C4H4AlI3N2 in P-1, triclinic (on the lattice of C4H4GaI3N2) was studied in r²SCAN+D3(BJ) (remark: doubtful), where its hole effective mass mh* harmonically averaged over directions equals 2.272 m₀.